We ran r2SCAN + SOC on Cs3GeSe3 [No. 15] and found that its hole-band spin splitting is 0.00 meV, its linear-in-k valence-band spin-splitting parameter is 0.00 eV Å, its conduction-band spin splitting is 0.00 meV and its SOC-induced spin-splitting parameter α (conduction band) is 0.00 eV Å.
When RbReF6 [R-3m] is calculated with r²SCAN, the atomic volume is 16.6 Å³/atom.
We ran r²SCAN on Ta3B2P [P63/mmc] and found that its absorption cross section per unit volume of a small sphere in water from 400 to 700 nm is 11 μm²/μm³ and its absorption cross section per unit volume of a small sphere in water from 700 to 1350 nm is 4.7 μm²/μm³.
When BaSmCuS3 [Cmcm] is calculated with r²SCAN, the ⟨q_Bader⟩(Ba) is 1.50 e, the ⟨q_Bader⟩(Sm) is 1.92 e, the ⟨q_Bader⟩(Cu) is 0.40 e and the ⟨q_Bader⟩(S) is -1.27 e.
We ran r²SCAN on indium(III) sulfide [No. 12] and found that its single-crystal elastic constant C44 is 13.6 GPa, its single-crystal elastic constant C55 is 22.2 GPa, its single-crystal elastic constant C66 is 33.7 GPa, its single-crystal elastic constant C15 is -5.0 GPa, its single-crystal elastic constant C25 is 6.5 GPa and its single-crystal elastic constant C35 is 1.4 GPa.
We ran r2SCAN+rVV10 on Sr2PoBr2 [No. 164] and found that its valence-band separation E_v1 − E_v2 is 0.00 eV.
When LaNiRhGaSb [No. 129] is calculated with r²SCAN, the absolute value of eQV_zz/h at the gallium nucleus is 25.9 MHz, the highest pure quadrupole resonance frequency of gallium is 12.9 MHz, the V_zz(Sb) is 4.67 ×10²¹ V/m², the antimony electric field gradient (EFG) asymmetry parameter is 0.00, the absolute value of eQV_zz/h at the antimony nucleus is 61.3 MHz and the highest pure quadrupole resonance frequency of antimony is 18.4 MHz.
When Ba3LaZnWReO12 [No. 160] is calculated with r²SCAN, the ΔE_hull is 61 meV/atom, the cohesive energy of the solid is 5.90 eV/atom, the density ρ is 7.61 g/cm3 and the E_form (SOC) is -2.678 eV/atom.
When Ba4RhO6 [No. 139] is calculated with r²SCAN, the V_zz(Rh) is -7.49 ×10²¹ V/m² and the rhodium electric field gradient (EFG) asymmetry parameter is 0.00.
When Ba2Pd5P4 [Fmmm] is calculated with r²SCAN, the average QTAIM atomic volume of Ba is 26.2 Å^3, the average QTAIM atomic volume of Pd is 18.9 Å^3 and the average QTAIM atomic volume of P is 18.3 Å^3.
We ran r²SCAN on ordered Ta0.5Nb2.5C2 [No. 12] and found that its D(E_F) is 0.28 per eV per atom.
We ran HSE on NaTl2VBr6 [No. 148] and found that its max abs(m) in V atomic spheres is 1.83 μ_B.